First-principles data

1. CuAlTeSe [Cc], (010) surface, ending in Cu over AlTeSe: r2SCAN outer atoms move out from slab middle (Cu) -0.66 Å
2. orthorhombic ZrSnTe$_4$ [Cmc2$_1$, No. 36]: r²SCAN+rVV10 exfoliation energy 21.3 meV/Å², exfoliation energy 83 meV/atom, layer ionisation energy 4.90 eV